Computed values

We ran r²SCAN on ordered Mg1.5Zn0.5Au (space group P-3m1) and found that its net magnetic moment is 0.00 μB per atom.
When Y4TeS2 (space group R-3m) is calculated with r2SCAN+D4 (remark: the magnetic order is undecided), the net magnetic moment is 0.03 μB per atom.
We ran r2SCAN+rVV10 on tritin octafluoride (space group P21/c) and found that its net magnetic moment is 0.00 μB per atom.
We ran r²SCAN on Mn2NdBaO5 (space group P4/mmm) (remark: 4f moments left out) and found that its net magnetic moment is 0.00 μB per atom.